Simulation summary

barium copper germanide (BaCuGe3) in I4mm, #107 by vdW-DF2 => mean density of states in a window of roughly ±0.2 eV centred on EF 0.329 states/eV per atom
Ti3SSe5 in P3m1 by rVV10 => mean density of states in a window of roughly ±0.2 eV centred on EF 0.324 states/eV per atom, shear modulus (VRH average) 23.09 GPa, E_Hill 57.79 GPa, elastic modulus C11 108.5 GPa, elastic modulus C12 26.91 GPa, elastic modulus C13 17.36 GPa
CdRh2Al in Fm-3m by HSE => mean density of states in a window of roughly ±0.2 eV centred on EF 0.261 states/eV per atom, avg. Fermi velocity vF 8.567 10⁵ m/s, shear modulus (VRH average) 73.66 GPa, E_Hill 194.9 GPa, elastic modulus C11 272.6 GPa, elastic modulus C12 139.4 GPa
LaZrZn6 intermetallic in P-6m2, #187 by OFR2 => mean density of states in a window of roughly ±0.2 eV centred on EF 0.520 states/eV per atom
Pb2GeSi7 in R3m, #160 by AM05 => mean density of states in a window of roughly ±0.2 eV centred on EF 0.107 states/eV per atom
lanthanum scandium sulfide (LaSc3S4) in Pm-3m, #221, -1.5% (001) biaxial strain by HSE => mean density of states in a window of roughly ±0.2 eV centred on EF 0.448 states/eV per atom, ΔE vs. the undeformed cell 7.519 meV per atom, direction-averaged in-plane stress σip (positive for tension) -4.219 GPa
CaZn in Pm-3m by AM05 => mean density of states in a window of roughly ±0.2 eV centred on EF 0.672 states/eV per atom, avg. Fermi velocity vF 6.164 10⁵ m/s, ħω_p (directional average) 5.895 eV, ρ × λ (directional average) 10.53 10⁻¹⁶ Ω m²
LaCo2Ga2B in P4/mmm, +3.38% shear strain between [100] and [001] by HSE => mean density of states in a window of roughly ±0.2 eV centred on EF 0.270 states/eV per atom, degree of spin polarisation around EF 62.06 %, largest local spin magnetic moment μ_spin 1.399 μB, ΔE vs. the undeformed cell 4.600 meV per atom, τ 2.845 GPa